DFT results

With GGA-PBEsol, we obtain for Au$_\text{Cd}$ (site 4 of 4) in Cd$_{4}$S$_{3}$Se in P3m1 (dopant: Au, 6.25%) (remark: doubtful) an average distance from the impurity site to the 4 nearest atoms of 2.478 angstrom.
With GGA-PBE, we obtain for Ga$_\text{Sn}$ in SnSi$_{3}$C$_{4}$ in P3m1 (ε$_{biaxial}$ = +1.5%, strain plane (0001) in the ordered-cell basis, doping level 1/4) (remark: doubtful) an average distance from the impurity site to the 4 nearest atoms of 2.050 angstrom.
Calculations on Bi$_\text{Ge}$ (next to 4 Ge) in Ge$_{3}$Si in R3m (1-in-21 replacement) with r²SCAN yield an average distance from the impurity site to the 4 nearest atoms of 2.706 angstrom.
Calculations on Ga substituting for Si in 2H-SiC in P63mc (12.5% Ga) with GGA-PBEsol (remark: doubtful) yield an average distance from the impurity site to the 4 nearest atoms of 2.014 angstrom and an atomic volume change ΔΩ/Ω$_{0}$ of 2.767 %.
Calculations on Ga$_\text{Si}$ (next to 1 Ge and 3 Si) in SiGe in R3m (biaxial ε$_{∥}$ = +0.5% in (0001) ({111} in cubic indices), 1/16 substitution) with GGA-PBEsol (remark: doubtful) yield an average distance from the impurity site to the 4 nearest atoms of 2.402 angstrom.
Calculations on Hf$_\text{Zr}$ in zirconia in P4$_{2}$/nmc (1-in-8 replacement) with GGA-PBEsol (remark: doubtful) yield an average distance from the impurity site to the 4 nearest atoms of 2.057 angstrom.
With GGA-PBEsol, we obtain for Si substituting for N (site 1 of 6) in InAlBN3 in Cm (5.56% Si) an average distance from the impurity site to the 4 nearest atoms of 2.496 angstrom and an atomic volume change ΔΩ/Ω$_{0}$ of 7.920 %.
With GGA-PBE, we obtain for Au$_\text{Cu}$ in Cu$_{2}$CaSrO$_{4}$ in I4/mmm (dopant: Au, 25%) (remark: doubtful) an average distance from the impurity site to the 4 nearest atoms of 2.058 angstrom.